## bare Ta(110), ordered monolayer of the sulfonic acid C8H18O3S (R-SO3H → RSO3* + ½ H2, R = octyl)
rev-vdW-DF2 results
remark: this kind of calculation missed its lab check
coverage Γ of lowest E per molecule (tested at 3.72, 4.35 and 5.21): 4.35 molecules/nm²